Calculated properties

[r²SCAN] RbRu2O6 [Fd-3m]: formation enthalpy = -1.20 eV atom⁻¹
[r²SCAN] SrCr₂As₂ [I4/mmm]: formation enthalpy = -0.70 eV atom⁻¹